Calculated properties

Within r2SCAN meta-GGA, a Zn atom (neighbours O at 1.98, 2.04, 2.09 and 2.14 Å; nearest metal Zn at 2.90 Å; 1.67 Å from the defect) at an O vacancy (charge +2; the missing O was bonded to 2 Ga and 1 Zn; nearest metals Zn at 1.7 Å, Ga at 2.6 Å, Ga at 2.8 Å, Ga at 3.6 Å and Ga at 3.7 Å) in reduced-density amorphous InGaZnO4 (ρ = 5.24 g cm⁻³) (remark: such values missed their lab check; a learned potential made the glass; includes a lasting rearrangement of the glass; the sign means little, as η is near 1) is found to have a nuclear quadrupole coupling constant C_Q of ⁶⁷Zn of -13.3 MHz and an asymmetry parameter of the nuclear quadrupole interaction of 0.95.
A Zn atom (bonded to 4 O; 3.46 Å from the defect) at interstitial H (charge -1; as H on metal; nearest metals Zn at 1.6 Å, In at 2.0 Å, Zn at 2.8 Å, Zn at 3.5 Å and Zn at 3.6 Å) in a-In–Ga–Zn–O with cation ratio In:Ga:Zn = 2:1:2 was studied in LAK on r2SCAN geometries (remark: such values missed their lab check; a learned potential made the glass; usually not the lowest form at this charge), where its nuclear quadrupole coupling constant C_Q of ⁶⁷Zn equals 19.9 MHz.
A Zn atom (bonded to 4 O; to 5 O without the defect; 3.03 Å from the defect) at an O vacancy (charge +2; the missing O was bonded to 1 In and 3 Zn; nearest metals Zn at 2.2 Å, In at 2.4 Å, Zn at 2.8 Å, Ga at 3.0 Å and Zn at 3.0 Å) in a-In–Ga–Zn–O with cation ratio In:Ga:Zn = 1:3:6 was studied in HSE06 on r2SCAN geometries (remark: such values missed their lab check; a learned potential made the glass), where its nuclear quadrupole coupling constant C_Q of ⁶⁷Zn equals 28.3 MHz.
A Zn atom (bonded to 4 O at 1.94 to 2.03 Å) in amorphous In-Zn oxide (In:Zn = 1:3) (defect-free, quenched sample 3) was studied in LAK on r2SCAN geometries (remark: such values missed their lab check; a learned potential made the glass), where its nuclear quadrupole coupling constant C_Q of ⁶⁷Zn equals 35.2 MHz.
A Zn atom (bonded to 4 O at 1.88 to 2.07 Å) in amorphous Ga-Zn oxide (Ga:Zn = 2:1) (defect-free, quenched sample 1) was studied in LAK on r2SCAN geometries (remark: such values missed their lab check; a learned potential made the glass), where its nuclear quadrupole coupling constant C_Q of ⁶⁷Zn equals -28.5 MHz.